Simulation summary

r²SCAN+rVV10 predicts that the TiB2/o-Hf0.5Zr0.5O2/TiB2 stack in short circuit ((001)-oriented Pca2_1 film, B-terminated (0001) electrodes) (8 cation planes thick, ordered alloy, AlB2-type TiB2 strained to fit the film, abrupt single-domain model, polarization counted from cubic fluorite, at the interface that the polarization points toward) (remark: not checked against measurements; the film reconstructed here) has a 2D density of Zr(film)···B(electrode) close contacts of 16.4 per nm², a minimum distance between Zr in the film and B in the electrode of 2.51 Å, an average Zr–B contact length (Zr in the film, B in the electrode) of 2.69 Å, a 2D density of Zr(film)···Ti(electrode) close contacts of 2.5 per nm², a minimum distance between Zr in the film and Ti in the electrode of 3.58 Å and an average Zr–Ti contact length (Zr in the film, Ti in the electrode) of 3.66 Å.